With MACE-MPA-0 (machine-learned potential), we obtain for Zn2SbTe [P-6m2] an average volume per atom of 24 Å^3/atom.
Calculations on LiTlSSe [I2$_1$2$_1$2$_1$] with evGW@r2SCAN yield a calculated E$_{gap}$ of 2.3 eV.